compound  symmetry  case  method  result
cesium sodium rhodium fluoride (Cs2NaRhF6)  No. 166  -  r2SCAN+rVV10  net spin moment 0.00 μB/atom
CuGaGe2N4  No. 82  -  r2SCAN meta-GGA  enthalpy of formation -0.19 eV per atom
intermetallic Ti2ReIr  No. 225  -  r2SCAN meta-GGA  phonon-limited resistivity at 300 K along the most conductive direction (r2SCAN) 7.10 μΩ cm; ρ_max/ρ_min over crystal directions in r2SCAN 1; phonon contribution to the resistivity at 77 K (Ziman formula, r2SCAN meta-GGA) 0.71 μΩ cm; r2SCAN phonon-limited TCR at 300 K 0.40 % per K; r2SCAN Drude scattering time τ at 300 K 58.5 fs; r2SCAN plasma frequency 3.43 eV
technetium(III) fluoride  No. 167  -  r2SCAN meta-GGA  enthalpy of formation -2.12 eV per atom
copper platinum sulfide (CuPt2S4)  No. 10  -  r2SCAN meta-GGA  cell volume per atom 17.9 Å³ per atom
BaMg3Hg2  P6/mmm  -  GGA-PBEsol  enthalpy of formation -0.36 eV per atom
lanthanum titanium nitride (La3Ti2N6)  No. 139  -  r2SCAN meta-GGA  line resistivity at 8 nm linewidth and 300 K (square cross-section, r2SCAN) 57.5 μΩ cm
antifluorite dimagnesium stannide  No. 225  temperature: 600  self-consistent phonons (a learned potential corrected by r2SCAN, on DFT's structure as the potential relaxed it when warm)  lowest static phonon frequency in the supercell at 600 K (SCPH, r2SCAN-corrected potential) 46 1/cm; static ω of the softest cell-doubling phonon (T = 600 K, SCPH, r²SCAN-corrected ML potential) 56 1/cm; static frequency of the lowest-lying zone-centre optic mode at 600 K by SCPH with an interatomic potential corrected to the r2SCAN level 175 1/cm; static frequency of the lowest zone-center optical phonon, if polar, at 600 K (SCPH, r2SCAN-corrected potential) 175 1/cm; anharmonicity score σ^A at 600 K from SCPH using an r2SCAN-corrected MLIP 0.32; F_vib(600 K, SCPH, r2SCAN-corrected MLIP) -154.9 meV per atom
Na3AsS4  P63mc  -  r2SCAN meta-GGA  enthalpy of formation -0.85 eV per atom
Re2C  P63/mmc  -  r2SCAN meta-GGA  net spin moment 0.00 μB/atom
ε-ZrH2  I4/mmm  -  r2SCAN meta-GGA  phonon-limited resistivity at 300 K along the most conductive direction (r2SCAN) 15.11 μΩ cm; ρ_max/ρ_min over crystal directions in r2SCAN 1.02; phonon-limited electrical resistivity at 77 K from the Ziman formula 2.48 μΩ cm; r2SCAN phonon-limited TCR at 300 K 0.398 % per K; r2SCAN Drude scattering time τ at 300 K 22.9 fs; r2SCAN plasma frequency 3.73 eV
wurtzite GaN  P63mc  -  r2SCAN+rVV10  net spin moment 0.00 μB/atom